Calculated properties

crystal  symmetry  system  method  remark  result
HfZrO4  Pc  interstitial O, polar orthorhombic phase, Hf and Zr in alternate (001) planes, charge 0, on the O site with 2 Zr at 2.04 to 2.16 Å and 1 Hf at 2.13 Å, atom: Zr with 8 O at 2.08 to 2.36 Å, 2.2 Å from the defect  PBEsol ΔSCF on r2SCAN geometries  such values missed their lab check, which had only other elements  core-level Zr 3d binding-energy shift (relative to the perfect crystal) -0.06 eV
W (110), bare  -  reaction SiMe3(OMe) → C4H11OSi* + H* (by C-H scission; SiMe3(OMe) = methoxytrimethylsilane), supercell area of 1.13 nm²  RPBE//r2SCAN+rVV10  not checked against measurements  reaction energy (from the separated reactants to the adsorbed products, with the surface annealed) -0.30 eV